Crystal & Space group & Case & Method & Remark & Mean electron effective mass [electron masses] \\
\hline
RbYOSe & Pmm2, No. 25 & - & PBE & - & 0.39 \\
FeGa$_3$ & P4$_2$/mnm, No. 136 & -1% equibiaxial strain in (001) & PBE & doubtful & 1.01 \\